Calculated properties

At the r²SCAN ΔSCF level, a Mg atom occupying a Hf lattice site complexed with a W atom occupying a Hf lattice site in monoclinic hafnium(IV) oxide in P2₁/c (charge 0, atom: O with 1 W at 1.82 Å, 1 Hf at 2.16 Å and 1 Mg at 2.38 Å, 1.8 Å from the defect) (remark: such values missed their lab check) shows a core-level O 1s binding-energy shift (relative to the same site in the perfect crystal) of 0.65 eV, a core-level O 1s binding-energy shift (relative to the mean over O's sites in the perfect crystal) of 0.41 eV, an initial-state part of the O 1s shift (relative to the same site in the perfect crystal) of 1.09 eV and a final-state (screening) part of the O 1s shift (relative to the same site in the perfect crystal) of -0.44 eV.

At the rev-vdW-DF2 level, the band of the bend of OH bonded to Si (the lower in wavenumber of 2 such; one mode per cell) at the reacting site after the step Mg-O-H* + Hf(NMe2)4 → Mg-O-Hf(NMe2)3* + HNMe2 (earlier: MgCp2 binds at O-H and loses Cp as CpH, then H2O replaces the grafted group's Cp with OH, releasing CpH) on α-cristobalite SiO2(101) with 4.9 single silanols per nm² (1.6 nm² cell) (remark: such values missed their lab check in r2SCAN+rVV10; the product may have lower forms) shows a harmonic wavenumber of 1004 cm-1.